Formula  System  Functional  Remark  Bader partial charge on the tin atom [e]  Total ligand charge from Bader analysis [e]  Δz of the Sn atom (positive outward) [Å]  Shortest Sn–surface bond length [Å]  Number of bonds still linking the Sn atom to the surface
adsorbate-free rutile-type SnO2(110)  top Sn atom (originally bonded to 5 O) carrying 4 HCOO (the surface has 4 H on its O atoms), lateral cell area of 1.29 nm²  r²SCAN+rVV10  a state may be metastable; sensitive to the slab's thickness  2.62  -2.75  2.05  2.15  3